Simulation summary

crystal; symmetry; system; theory; remark; result
wurtzite aluminum nitride; No. 186; Ga_Al–Ge_Al pair, charge 0, spin 1/2, about Cs symmetry, nucleus: N with 4 Al at 1.88 to 1.89 Å, 4.8 Å from the atom with the most spin; HSE06; "this charge is never the stable one; rough, as it's sensitive to the k-mesh"; "¹⁴N HFC principal value Aii (lowest in magnitude) 8.38 MHz; ¹⁴N HFC principal value Aii (second largest in magnitude) 8.41 MHz; ¹⁴N HFC tensor principal value of greatest magnitude 9.35 MHz; core-polarization contribution to the ¹⁴N isotropic hyperfine coupling constant -0.10 MHz"
a-InGaZnO (In:Ga:Zn = 1:3:2); -; "Zn atom (bonded to 4 O; 3.79 Å from the defect) at an O vacancy (charge +2; the missing O was bonded to 1 In, 1 Ga and 2 Zn; nearest metals Ga at 2.0 Å, Zn at 2.1 Å, Zn at 2.5 Å, In at 2.7 Å and Ga at 3.5 Å)"; LAK on r²SCAN geometries; "such values missed their lab check; a learned potential made the glass; includes a lasting rearrangement of the glass"; ⁶⁷Zn NMR quadrupolar coupling parameter C_Q 20.8 MHz
amorphous InGaO_x (In/Ga = 3/1); -; "In atom (bonded to 5 O and 1 H; to 5 O without the defect; 1.96 Å from the defect) at an O vacancy holding two H (charge +2; as one H on metal and a hydroxyl; the missing O was bonded to 3 In and 1 Ga; nearest metals Ga at 2.0 Å, In at 2.1 Å, In at 2.2 Å, In at 2.4 Å and In at 3.6 Å)"; LAK on r²SCAN geometries; "such values missed their lab check, which had only other elements; a learned potential made the glass; the sign means little, as η is near 1"; ¹¹⁵In quadrupolar coupling constant C_Q -242 MHz
reaction Ti(N(CH3)2)3(Cp)* → Ti(CH3NCH2)(N(CH3)2)2(Cp)* + H* on N/Ti-terminated TiN(100); -; -; r²SCAN+rVV10//rev-vdW-DF2; "the same calculation in rev-vdW-DF2 missed its lab check; the barrier may be too low, as DFT didn't follow the whole path"; "transition-state energy relative to the adsorbed reactant 0.89 eV; transition-state energy relative to the gas-phase reactant -0.87 eV"
reaction SiH4* → SiH3* + H* on Si-terminated CoSi2(111) precovered with 2.7 Me-amd per nm²; -; 1.49 nm² cell, Me-amd: N,N'-dimethylacetamidinate; harmonic transition-state theory on optB88-vdW//rev-vdW-DF2; "the same calculation in rev-vdW-DF2 missed its lab check on clean surfaces' barriers; the layer rearranges into a lower form than its reference; the layer has a lower arrangement that the search missed; counts from the reactant's rearranged layer"; "log10(k1/s⁻¹), forward step, T = 200 °C 1.6; log10(k1/s⁻¹), forward step, T = 300 °C 3.3; log10(k1/s⁻¹), forward step, T = 400 °C 4.5; log10 of the backward rate constant in site⁻¹ s⁻¹ at 300 °C and unit coverages -3.3"
AlP (F-43m) with C on 6.25% of the Al sites (1.5×10²¹ cm⁻³); -; periodic array of neutral dopants, at the undoped r2SCAN lattice, no spin-orbit coupling; TASK on r²SCAN geometries; not checked against measurements; "calculated centre of gravity of the majority-spin impurity band in the band gap above the top of the valence band 1.78 eV; calculated in-gap impurity band minimum above the VBM (majority spin) 1.57 eV; calculated in-gap impurity band (IB) upper edge for majority spin (VBM = 0) 1.87 eV; electron filling of the in-gap majority-spin dopant band 97 %; C character of the majority-spin in-gap impurity band 25 %; degree of localisation of the majority-spin in-gap impurity band on the atoms neighbouring C 44 %"
wurtzite AlN alloyed with Fe at 8.33% of the cation sites; -; zero external stress, random alloy modelled by one Al44Fe4N48 SQS; r²SCAN+rVV10; this method missed its lab check; "ordinary component of the high-frequency dielectric tensor, E ⊥ c 4.56; εzz^∞ (z ∥ c) 4.79"
a-InGaZnO (In:Ga:Zn = 1:4:1); -; O atom (neighbours Zn at 1.97 Å (which has 4 O), Zn at 2.00 Å (5 O), Ga at 2.06 Å (5 O), In at 2.25 Å (5 O)), defect-free quenched model 6 in its rearranged, lower-energy state, convolved with a 1 eV broadening function, energy axis calibrated on the observed ZnO peak; r²SCAN with half a core hole; "such values missed their lab check; a learned potential made the glass"; "O K-edge absorption threshold (taken at a cross-section of 0.25 Mb) 532.19 eV; O K-edge absorption centroid position in the 528–548 eV window 538.70 eV; O K-edge XAS peak position (1st of 4 peaks) 534.0 eV; energy of the 2nd of 4 maxima in the oxygen K-edge X-ray absorption spectrum 535.4 eV; position of the 3rd of 4 oxygen K-edge X-ray absorption peaks 537.4 eV; O K-edge XAS peak position (4th of 4 peaks) 538.9 eV"
a-InGaZnO (In:Ga:Zn = 2:1:3); -; "O atom (bonded to 2 In and 1 Zn; 2.68 Å from the defect) at an O vacancy (charge +2; the missing O was bonded to 3 In and 1 Zn; nearest metals In at 2.1 Å, In at 2.4 Å, In at 2.7 Å, Zn at 2.8 Å and Zn at 3.4 Å)"; r2SCAN; "not checked against measurements; a learned potential made the glass; includes a lasting rearrangement of the glass; without the cell's charged background, about 0.2 eV higher per unit of positive charge; with the core hole its sign may differ"; "initial-state oxygen 1s core-electron binding energy minus its mean value in the film without defects 0.22 eV; defect-induced initial-state shift in the O 1s binding energy of the same atom 0.03 eV"
wurtzite gallium nitride; -; Li_Ga–Sn_Ga pair, charge 0, spin 1/2, about C1 symmetry, nucleus: Li with 4 N at 1.94 to 2.34 Å, part of the defect, 2.34 Å from the atom with the most spin; r²SCAN on HSE06 geometries; -; "isotropic HFCC of ⁷Li -7.77 MHz; lithium-7 axial hyperfine parameter (A∥ − a_iso)/2 2.63 MHz; CQ(⁷Li) -0.35 MHz; spin density integrated over the atom's Voronoi cell 0.021 electrons"
Co_2 on Si(111):CH3, one CH3 per outermost Si atom; -; minimum-energy configuration found, non-reacted with the surface; PBEsol; "the same calculation in r2SCAN+rVV10 missed its lab check; may include a change of the surface itself; an atom lies within the surface; the lowest form lies wholly beneath the top layer; includes the cost of raising sunken adatoms to the surface; a much lower form may have been missed; the flat form isn't level"; "average adatom–adatom binding energy per atom of the cluster, isolated-adatom reference (positive = attractive) 0.23 eV; E_detach (one atom to an isolated adatom) 0.46 eV"
interstitial O near the interface of amorphous Al2O3 on monolayer MoS2; -; 5.5 Å into the amorphous Al2O3 from interface 1, bonded to 2 Al + 1 O at charge +1, bonded to 3 Al at charge -2; HSE06+D3(BJ); "one site in one model; the glass itself may hold the carrier; this method missed its lab check"; "ε(+1/0) − E_VBM (monolayer MoS2) 0.12 eV; depth of the (+1/0) trap level below the conduction band edge of monolayer MoS2 2.00 eV; Fermi level above the amorphous Al2O3 VBM at which charge states +1 and 0 have equal formation energy 0.90 eV; EC − Et (+1/0, a-Al2O3) 4.54 eV"
zinc-blende Si0.5Ge0.5; No. 216; Cr_Si defect, an ordered alloy, charge -1, spin 3/2, about C3v symmetry, nucleus: Si with 4 Ge at 2.40 Å, 7.85 Å from the atom with the most spin, mean of 6 alike; HSE06; "may be spin-contaminated; the isotropic part lacks core polarization"; "isotropic hyperfine interaction with the ²⁹Si nucleus 1.79 MHz; anisotropic HF interaction constant b for ²⁹Si (defined by A∥ = a + 2b) 0.37 MHz"
ferroelectric orthorhombic hafnium oxide; -; Sc_Hf–Si_Hf pair, charge -2, spin 1/2, about C1 symmetry, nucleus: Si with 3 O at 1.68 to 1.70 Å, part of the defect and with the most spin; PBEsol on HSE06 geometries; the electron may be partly the host's own; spin density integrated over the atom's Voronoi cell 0.555 electrons
amorphous In-Ga oxide (In:Ga = 1:2); -; "O atom (neighbours Ga at 1.80 Å (which has 3 O), Ga at 1.85 Å (4 O), In at 2.25 Å (5 O); 5.47 Å from the defect) at an O vacancy holding one H (charge 0; as H on metal; the missing O was bonded to 2 In and 2 Ga; nearest metals Ga at 1.7 Å, Ga at 2.3 Å, In at 2.4 Å, In at 2.6 Å and Ga at 3.6 Å)"; HSE06 on r²SCAN geometries; "a learned potential made the glass; it may ionize in a larger cell; this form is never the stable one in HSE06"; "atomic s spin population ρs in the PAW sphere 0.016 electrons; p contribution to the atom's net spin in its projector augmented-wave (PAW) sphere 0.083 electrons"
MgO; Fm-3m; B on Mg's site next to N on O's site, charge 0, Cs symmetry, local vibrational mode: the 2nd highest of 4; r2SCAN; its lab check passed, but had no case like this; "harmonic vibrational frequency 938 1/cm; harmonic vibrational frequency with the defect's ¹⁴N replaced by ¹⁵N 937 1/cm; harmonic LVM frequency for ¹⁰B instead of ¹¹B at the defect B site 972 1/cm"